With r2SCAN+rVV10, we obtain for IrCo6Ag5 (Cmmm) an average DOS within approximately ±0.4 eV of the Fermi level of 0.634 states/eV per atom, a degree of spin polarisation around E_F of -59.23 % and a maximum site-projected spin moment of 2.076 μ_B.